crystal	symmetry	system	functional	remark	result
Cu	Fm-3m	Co-S pair (Co on Cu's site and S on Cu's site), 108-site supercell, 3.59 Å apart, on lattice sites 3.57 Å apart, sharing 4 host neighbours	r2SCAN	a lower filling of the d orbitals may be missing	atomic magnetic moment of cobalt 1.89 μB; atomic magnetic moment of sulfur 0.00 μB
Ta	Im-3m	Co on Ta's site at the coherent twin boundary on (112), after sliding sideways from the ideal structure	r2SCAN	-	magnetic moment of Co at the site nearest the fault plane 1.33 μB; m_Co away from the fault (bulk-like site) 1.40 μB